Calculated properties

Compound, Symmetry, Theory, Remark, Result
Pb3S2Se, Immm, rSCAN, doubtful, hole mass (harmonic mean over directions) 0.139 m_e
RbCdP, P4/nmm, TM, -, hole mass (harmonic mean over directions) 0.500 m_e
KAg3Se2, P-3m1, DFT-r2SCAN, -, hole mass (harmonic mean over directions) 0.567 m_e
Na2SrPbI6, R3, r²SCAN+SOC, -, hole mass (harmonic mean over directions) 1.538 m_e
Na2Li2TiO4, C2/m, DFT-PBEsol, doubtful, hole mass (harmonic mean over directions) 1.256 m_e
CaS2 (calcium disulfide), C2/c, DFT-r2SCAN, doubtful, hole mass (harmonic mean over directions) 1.143 m_e
BaGeF6 (barium hexafluorogermanate), R-3, DFT-r2SCAN, -, hole mass (harmonic mean over directions) 4.187 m_e; elastic constant C11 37.21 GPa; elastic constant C12 13.66 GPa; elastic constant C13 8.39 GPa; elastic constant C33 43.72 GPa
Sr2H4Se3S, Cm, TASK, -, hole mass (harmonic mean over directions) 0.970 m_e
Li6As2O6SeS, R3, DFT-r2SCAN, -, hole mass (harmonic mean over directions) 1.905 m_e
Ba2HfSe4, I4/mmm, GLLB-SC, -, hole mass (harmonic mean over directions) 0.729 m_e
InGaAl2Sb4, P-4m2, LAK, -, hole mass (harmonic mean over directions) 0.119 m_e
Cs4Rb2OTe2, C2/m, r²SCAN+D3(BJ)-ATM, doubtful, hole mass (harmonic mean over directions) 3.834 m_e
Mg2Sn2PAs3, C2, MGGAC, -, hole mass (harmonic mean over directions) 0.331 m_e
CsCaCO3F, P-6m2, r²SCAN+D4, doubtful, hole mass (harmonic mean over directions) 1.708 m_e
MgHgSn2P4, I-4, LMBJ, -, hole mass (harmonic mean over directions) 0.320 m_e
ordered Rb0.5Li0.5I, Immm, vdW-DF, doubtful, hole mass (harmonic mean over directions) 0.962 m_e